Calculated properties

Within HISS, V_O with 2 added F near the m-HfO2(001)/a-SiO2 interface (1.5 Å from interface 1 in m-HfO2) (remark: one site in one model; one charge is only metastable; the same calculation in HSE06 missed its lab check) is found to have a CTL (-1/-2) relative to the m-HfO2 VBM of 6.91 eV.